Na2Y2(PO4)2(SO4) (Cc, monoclinic); r2SCAN meta-GGA; net magnetization: 0.00 Bohr magnetons per atom
RbGdW2O8 (C2/c); r2SCAN+U+rVV10; calculated lowest direct bandgap: 4.16 eV; calculated E_g^SOC: 4.10 eV
hcp Y (P63/mmc, hexagonal), spin polarisation off; r2SCAN+rVV10; calculated band-gap energy: 0.00 eV; vs expt.: Y (α, P63/mmc): band gap = 0 eV (a metal, no gap)
VMnSb2 (P-3m1); r2SCAN meta-GGA; net magnetization: 1.14 Bohr magnetons per atom
WZnAl2 (I4/mmm, tetragonal), (1 1 2) facet, slab: large; RPBE; *CO adsorption energy ΔE from RPBE: -2.32 eV
tetragonal Ni3P, (1 1 0) facet; RPBE; E_ad of C using RPBE: 2.942 eV; *CH3 adsorption energy ΔE from RPBE: 0.93 eV; ΔE_C* − ΔE_CH3* from RPBE: 2.01 eV
CaV2O4 (Fddd); r2SCAN+U; net magnetization: 0.00 Bohr magnetons per atom
Ca7CoPt24O48 (Cmmm, orthorhombic); r2SCAN meta-GGA; density: 10.20 g cm⁻³; energy relative to competing phases: 6 meV/atom; cohesive energy per atom: 4.83 eV/atom
Ca11Al14O32 (C2); DD-r2SCANH; DD-r²SCANH direct–fundamental gap difference E_g,dir − E_g: 0.00 eV
BeB2C2 (Pmmn, orthorhombic); HSE06 hybrid DFT; calculated lowest direct bandgap: 1.65 eV
Mg15MnS16 (Im-3m, cubic); r2SCANh; ΔH_f: -1.68 eV/atom
ScInSe3 (Cmc21, orthorhombic); HSE06+D3; cell volume per atom: 24.2 A^3/atom
Ag2CdSnTe4 (I-42m), (001) surface, sites: 1; RPA, on RPBE's structures; CO adsorption energy (RPA): 0.18 eV
Bi2Mg4O9 (P-3c1), ion: Cu, by: interstitial, directions: 1; a search for hops corrected in HSE06 (with a learned potential, which alone relaxed some or all structures); lowest barrier to long-range interstitial Cu migration with the HSE06 hybrid functional: 1.031 eV
CrGa15Si8Te8 (C2, monoclinic); r2SCAN+rVV10; density: 4.78 g cm⁻³; energy relative to competing phases: 107 meV/atom; cohesive energy per atom: 3.50 eV/atom
Sc2RuAg (Fm-3m, cubic); r2SCAN+rVV10; modulus of elasticity in shear: 42 GPa; elastic modulus: 114 GPa